MnZnTiO4 [Imma], +1.5% uniaxial strain along [001], other dimensions held
functional: LDA
electronic density of states near the Fermi level (within about 0.4 eV): 0.302 states/eV per atom
spin polarisation in the vicinity of the Fermi level: 44.49 %
maximum atom-resolved spin moment: 4.477 μB